Simulation summary

| Formula | Symmetry | System | Theory | Result |
|---|---|---|---|---|
| BaFe2(P2O7)F2 | Pmmn | (010) surface, ending in half a plane of Fe over O | r2SCAN+U | empty surface states below conduction bottom 0.51 eV; tensile surface stress averaged over directions -0.6 N/m |
| LaNiSi2 (lanthanum nickel silicide) | Cmcm | (001) face, outermost layer LaNiSi2, subsurface LaNiSi2 | r2SCAN | surface energy 1.35 J/m² |
| TiWO4 (titanium tungsten oxide) | Cmmm | (111) face, outermost layer 2 O, subsurface TiW, from the bulk band edges | HSE06 | ionization energy 4.65 eV |
| Sr2MnWO6 (strontium manganese tungsten oxide) | P21/c | (001) face, outermost layer O, subsurface 2 Sr, from the bulk band edges | HSE06 | electron affinity 0.69 eV |
| Bi2Te2Se0.4S0.6 | R-3m | random alloy | r2SCAN+rVV10 | volume 32.3 Å³ per atom |
| zinc-blende GaAs | F-43m | Mg on Ga's site | HSE06 | net spin moment (charge -1) 0 μB |
| PtTi4S8 (platinum titanium sulfide) | C2/m | (20-1) face, outermost layer half a plane of Pt, subsurface 3 S | r2SCAN | surface energy 0.34 J/m² |
| L12 Rh3Nb | - | neutral vacancy on the Nb sublattice (V_Nb), Nb-rich | r2SCAN | unrelaxed formation energy 4.30 eV; change of net moment 0.0 μB |
| wurtzite AlN | P63mc | Ca on Al's site next to Li on Al's site | HSE06 | binding energy (positive if they attract) (Fermi level at mid-gap) -0.86 eV; binding energy (positive if they attract) (Fermi level at the conduction band's bottom) -0.86 eV; binding energy (positive if they attract) (between neutral defects) 1.17 eV |
| KB5O7(OH)2·H2O | P21/c | (100) surface, ending in H over O2H | r2SCAN+rVV10 | cleavage energy 38.4 meV/Å²; empty surface states below conduction bottom 0.30 eV; tensile surface stress averaged over directions 0.1 N/m |
| CrThS3 (chromium thorium sulfide) | Pnma | (001) face, outermost layer 2 S, subsurface S, from the bulk band edges | HSE06 | electron affinity 3.10 eV |
| fischesserite (AuAg3Se2) | - | substitutional Br impurity at the Se site (Br_Se), in the growth that favours it most | r2SCAN with HSE06 band edges | formation energy with Fermi level at valence band top (charge +1) 0.46 eV; formation energy with Fermi level at valence band top (charge 0) 1.34 eV |